DFT results

bilayer InSb2S4Cl was studied in r²SCAN+rVV10, where its reversible work of separation per unit interface area equals 0.402 J/m^2, its ks equals 17.9 GPa/nm and its interlayer distance between facing atomic planes equals 1.75 Å.

In(101) grown on ThIr5(0001) was studied in r²SCAN+rVV10, where its work of separation (WoS) equals 3.68 J/m^2, its minimum distance across the interface d_min equals 2.70 Å and its work function difference (In minus ThIr5) equals -1.49 eV.